{"compound": "CsKTe", "space_group": "R-3m, rhombohedral", "method": "DFT-LDA", "lowest optical phonon at the zone centre (negative if imaginary) [cm⁻¹]": 28.63}
{"compound": "Mg3Cd2O5", "space_group": "Immm, orthorhombic", "method": "DFT (PBEsol)", "lowest optical phonon at the zone centre (negative if imaginary) [cm⁻¹]": 89.23, "mean lattice thermal conductivity at 300 K [W/(m K)]": 7.869, "mean lattice thermal conductivity at 300 K with a single isotope of each element [W/(m K)]": 7.977}
{"compound": "YPd", "space_group": "Cmcm", "system": "+2.4% uniaxial strain along [010], other dimensions held", "method": "HSE06 hybrid DFT", "lowest optical phonon at the zone centre (negative if imaginary) [cm⁻¹]": 88.70}
{"compound": "Sr2CaSe3", "space_group": "P-3m1", "method": "DFT (PBEsol)", "lowest optical phonon at the zone centre (negative if imaginary) [cm⁻¹]": 80.22, "mean electronic relative permittivity": 5.564, "long-wavelength refractive index (mean over directions)": 2.359, "birefringence (extraordinary less ordinary index)": 0.003}